Q: What does rev-vdW-DF2 give for an ordered monolayer of the thiol C12H10S (R-SH → RS* + ½ H2, R = biphenyl-4-yl) on clean Cu(100) (2-molecule cell, 3.94 molecules/nm²) (remark: not checked against measurements)?
A: The bare-surface work function Φ_0 is 4.82 eV.

Task: estimate the optB88-vdW on rev-vdW-DF2 geometries result for an ordered monolayer of the carboxylic acid C9H18O2 (R-COOH → RCOO* + ½ H2, R = octyl) on bare Mo(110) (4.09 molecules per nm², 2 per cell) (remark: not checked against measurements; noisy by about 0.05 eV).
Answer: bare-surface work function Φ_0 4.85 eV

Q: What does optB88-vdW on rev-vdW-DF2 geometries give for an ordered monolayer of the amine C8H19N (R-NH2 → RNH2*, R = octyl) on clean W(110) (2-molecule cell, 4.04 molecules/nm²) (remark: not checked against measurements; noisy by about 0.05 eV)?
A: The bare-surface work function Φ_0 is 5.07 eV.